Computed values

| compound | case | theory | remark | forward barrier [eV] | reverse barrier [eV] | reaction energy (final less initial state) [eV] |
|---|---|---|---|---|---|---|
| threefold-coordinated Si atom with one dangling bond and three Si neighbours, near the interface between HfSiO4 and Si(001) | 0.5 Å into the Si from interface 2, the lower (001) face of Si against HfSiO4, total charge -1, reaction: Si-H → H in one of that atom's back bonds | DFT-HSE06 | one path at one site in one model; a carrier stays in the bands, so the reacting atoms have another charge; this method missed its lab check | 1.68 | 0.15 | 1.53 |
| threefold-coordinated Si atom with one dangling bond and three Si neighbours, near the interface between SiO2 and Si(001) | 0.7 Å into the Si from interface 2, total charge -1, reaction: Si-H + H in a bond of the channel → bare Si + H2 | HISS | one path at one site in one model; the bonds that change differ from those named; the same calculation in HSE06 missed its lab check | 1.02 | 1.10 | -0.07 |